First-principles data

At the DFT-r2SCAN level, VTiCP in P63mc, #186 shows a cell volume per atom of 11.7 Å³/atom. According to DFT-r2SCAN, Pd6V2Nb in C2/m, #12 has a worst-axis resistivity scaling figure of merit ρ0 × λ of 65.6 ×10⁻¹⁶ Ω m². According to DFT-r2SCAN, Ga10ZnLa2 in I4/mmm, #139 (remark: metallic, and in good metals electrons carry most of the heat) has a bulk modulus divided by modulus of rigidity of 2.79, a longitudinal sound velocity of 4.01 km s⁻¹, a speed of sound (transverse waves) of 1.97 km s⁻¹, a Debye sound velocity vD of 2.22 km s⁻¹, a θ_Debye of 244 K and a κ_min of 0.60 W/(m·K). At the DFT-r2SCAN level, Ga4AuRh5 in P4/mmm, #123 shows a position of the reflectivity dip of 610 nm and a reflectance at the local minimum of the reflection spectrum of 50 %. According to DFT-r2SCAN, Al7Fe2MgLa in Pbam, #55 has a single-crystal elastic constant C44 of 85.1 GPa, a single-crystal elastic constant C55 of 80.4 GPa and a single-crystal elastic constant C66 of 56.1 GPa. At the DFT-r2SCAN level, Al3CrZr3Ge2 in P-62m, #189 shows a shear modulus of 70.3 GPa, a Young's modulus of 177 GPa, a transverse contraction ratio of 0.26, a density ρ of 5.83 g cm⁻³, a bulk modulus (K) of 123 GPa and an elastic anisotropy index Aᵁ of 0.21. According to DFT-HSE06, Na2MnRh2Se6 in C2/m has a theoretical band-gap energy of 0.76 eV. According to DFT-r2SCAN, TaCe8S17 in C2/m, #12 has an electronic density of states N(EF) with SO coupling of 0.96 per eV per atom.